Computed values

1. H interstitial near the amorphous ZrO₂/amorphous Al₂O₃ interface, host a-ZrO₂, depth from interface 1: 3.3 Å, bonded neighbors: 1 O at q = +1, 2 Zr at q = -1: HSE06 (remark: one site in one model; one charge is only metastable; the glass itself may hold the carrier; this method missed its lab check; includes rebonding) vertical charge transition level above the VBM of amorphous ZrO₂ (charge 0 → +1) 0.16 eV, lattice relaxation energy following the vertical 0 → +1 transition 5.65 eV, offset ΔQ of the potential energy minima in the configuration coordinate diagram, +1/0 4.4 amu^½ Å